Formula & Case & Method & Remark & Result \\
\hline
near-interfacial H_i defect in an a-HfO$_{2}$/a-SiO$_{2}$ stack & 4.0 Å into the amorphous HfO2 from interface 1, bonded to 1 O at charge +2, bonded to 3 Hf at charge -1 & HSE06 & one site in one model; the H stays a proton, with its electrons on the stack's own atoms; its depth differs with its charge; this method missed its lab check & effective correlation energy U for defect charge q = 0 -3.10 eV \\
a Ge vacancy near the interface of SiO2 on Si0.75Ge0.25(001) strained to Si & 4.7 Å into the Si0.75Ge0.25 from interface 2, at a site bonded to 1 Ge + 3 Si & TASK & one site in one model; a nearby site is lower; a lower state of another sort isn't counted; the defect moves or rebonds away from this site; not converged with the cell's size; the same calculation in HSE06 missed its lab check & effective correlation energy U for defect charge q = 0 0.27 eV; effective correlation energy U for defect charge q = -1 0.66 eV \\
arsenic vacancy near the interface between HfO$_{2}$ and Ga-terminated GaAs(001) & 7.6 Å into the GaAs from interface 1, the upper cation-terminated (001) face of GaAs against HfO2, at a site bonded to 4 Ga & HISS & one site in one model; includes a wider rearrangement of the stack; the same calculation in HSE06 missed its lab check & effective correlation energy U for defect charge q = -1 0.78 eV \\
C interstitial near the interface of SiO$_{2}$ on the (0001) and (000-1) faces of 4H-SiC, model 3 & 4.8 Å into the amorphous SiO2 from interface 1, the Si face, (0001), of 4H-SiC against SiO2, bonded to 1 O + 1 Si at charge +2, bonded to 1 O + 2 Si at charge -2 & r²SCAN & one site in one model; includes a wider rearrangement of the stack; the defect moves or rebonds away from this site; its depth differs with its charge; the same calculation in HSE06 missed its lab check & effective correlation energy U for defect charge q = +1 -0.85 eV; effective correlation energy U for defect charge q = 0 3.32 eV \\
interstitial H near the interface of SiO2 on Si(111) & 2.0 Å into the amorphous SiO2 from interface 1, bonded to 1 O at charge +1, bonded to 1 Si at charge -1 & TASK & one site in one model; its rebonding leaves an atom further out short of a bond; the defect moves or rebonds away from this site; its depth differs with its charge; the same calculation in HSE06 missed its lab check & effective correlation energy U for defect charge q = 0 1.67 eV \\
Ga vacancy near the interface of SiO$_{2}$ on the polar faces of GaN & 0.6 Å into the GaN from interface 1, the Ga face, (0001), of GaN against SiO2, at a site bonded to 3 N + 1 O & HISS & one site in one model; a nearby site is lower; a lower state of another sort isn't counted; includes a wider rearrangement of the stack; the same calculation in HSE06 missed its lab check & effective correlation energy U for defect charge q = -2 0.92 eV \\
V_N near the Al$_{0.5}$Ga$_{0.5}$N/GaN(0001) interface, with the Al$_{0.5}$Ga$_{0.5}$N pseudomorphic & 1.5 Å into the Al0.5Ga0.5N from interface 2, the N face, (000-1), of GaN against Al0.5Ga0.5N, at a site bonded to 2 Al + 2 Ga & TASK & one site in one model; the same calculation in HSE06 missed its lab check & effective correlation energy U for defect charge q = +2 -0.20 eV; effective correlation energy U for defect charge q = +1 3.01 eV; effective correlation energy U for defect charge q = 0 0.29 eV \\
an Al vacancy near the interface of Al2O3 on Al0.25Ga0.75N(0001) & 3.4 Å into the Al0.25Ga0.75N from interface 1, the Ga face, (0001), of Al0.25Ga0.75N against Al2O3, at a site bonded to 4 N & r²SCAN & one site in one model; the defect moves or rebonds away from this site; the same calculation in HSE06 missed its lab check & effective correlation energy U for defect charge q = +3 0.99 eV \\
oxygen vacancy close to the interface between amorphous SiO$_{2}$ and (010) β-Ga$_{2}$O$_{3}$ & 0.9 Å into the β-Ga2O3 from interface 1, at a site bonded to 3 Ga & TASK & one site in one model; the same calculation in HSE06 missed its lab check & effective correlation energy U for defect charge q = +1 -0.32 eV \\
interstitial Si near the interface of HfO2/SiO2 on Si(001) & 1.3 Å into the amorphous HfO2 from interface 2, the first interface of SiO2 with HfO2, bonded to 1 Hf + 3 O at charge +2, bonded to 3 O + 1 Si at charge 0 & HISS & one site in one model; includes a wider rearrangement of the stack; its depth differs with its charge; the same calculation in HSE06 missed its lab check & effective correlation energy U for defect charge q = +1 0.31 eV \\